With PBEsol+DMFT, we obtain for the (001) face of yttrium nickel antimonide (YNi<sub>4</sub>Sb<sub>2</sub>) [No. 136] (10.0 Å thick) a largest lasting moment of a d shell in the paramagnet of 0.259 μB, a largest instantaneous moment of a d shell of 0.992 μB and a mass enhancement of the quasiparticles of 1.768.

Calculations on P substituting for As (9-fold site) in CaPd6As4 [P-6m2] (1 in 12) with PBEsol+DMFT yield a largest lasting moment of a d shell in the paramagnet of 0.031 μB and a largest instantaneous moment of a d shell of 0.779 μB.